DFT results

| Crystal | Symmetry | System | Method | Surface energy [J/m²] |
|---|---|---|---|---|
| BeZn4Se3Te2 | Imm2 | (100) surface, 6.1 Å film | PBEsol | 0.40 |